| compound | space group | case | theory | remark | result |
|---|---|---|---|---|---|
| AgZrNO | P4/mmm, no. 123 | pressure: 5 GPa | HSE06 | - | electronic density of states near the Fermi level (within about 0.2 eV) 0.174 states/eV per atom; mean carrier speed at the Fermi energy 7.799 10⁵ m/s |
| Sc6Bi2P | P-62m | - | PBEsol | - | electronic density of states near the Fermi level (within about 0.2 eV) 1.358 states/eV per atom |
| CoAg₇ | Fm3̄m, no. 225 | - | HSE12 | not the ground state | electronic density of states near the Fermi level (within about 0.2 eV) 0.252 states/eV per atom; electron spin polarization in an energy window around EF 0.78 %; max. atomic spin moment ms 2.089 μB |
| UPdSb2 | P4/nmm | - | LDA | not the ground state | electronic density of states near the Fermi level (within about 0.2 eV) 2.169 states/eV per atom; electron spin polarization in an energy window around EF 81.33 %; max. atomic spin moment ms 1.566 μB |
| CeCoGeH | P4/nmm, no. 129 | (110)-plane biaxial strain: -1.6% | r2SCAN | doubtful: the average over energy may be far from the value at the Fermi level itself, and can even change the other way | electronic density of states near the Fermi level (within about 0.2 eV) 0.903 states/eV per atom |
| Rb₂Sc₂Bi₂Te | I4/mmm, no. 139 | cell parameters taken from Rb₂Sc₂Bi₂Se | HSE06 | - | electronic density of states near the Fermi level (within about 0.2 eV) 0.108 states/eV per atom |
| stannic selenide | R3m, no. 160 | pressure: 0.5 GPa | rev-vdW-DF2 | - | electronic density of states near the Fermi level (within about 0.2 eV) 0.401 states/eV per atom; mean carrier speed at the Fermi energy 6.535 10⁵ m/s |
| plutonium | Fddd, no. 70 | (010)-plane biaxial strain: +3.6%, cell clamped out of plane | LDA | - | electronic density of states near the Fermi level (within about 0.2 eV) 2.324 states/eV per atom; mean carrier speed at the Fermi energy 2.323 10⁵ m/s |